Computed values

## O at the 22° (10 9̄ 1̄ 7)/(5 1̄1 6 7) asymmetric GB in hcp Ru, lowest-energy solute arrangement identified, 1.69 per nm²
PBEsol results
remark: not checked against measurements; the solute changed the boundary's structure
mean solute segregation energy relative to the most stable bulk Ru site (negative for binding): -2.59 eV